{"formula": "orthorhombic In5AsP2SO2", "sg": "Pmm2", "xc": "PBEsol", "enthalpy of formation [eV/atom]": -0.50}
{"formula": "rhombohedral SiGe3", "sg": "R3m", "case": "(0001) biaxial strain, ε = -1.5%", "xc": "r²SCAN", "remark": "without LO-TO splitting", "highest phonon wavenumber at q = 0 (without LO–TO splitting) [cm^-1]": 413}
{"formula": "tetragonal Sr2CaSbBr3", "sg": "P4/mmm", "xc": "PBEsol", "static relative permittivity": 16.1}
{"formula": "hexagonal SrCdSi", "sg": "P63/mmc", "case": "in the SrAgSi lattice", "xc": "optB86b-vdW", "mean density of states in a window of roughly ±0.2 eV centred on E_F [states/eV per atom]": 0.306}